DFT results

Q: What does GFN1-xTB (tight binding) give for Ge7Sn (P3m1)?
A: The cell volume per atom is 25.3 Å³/atom.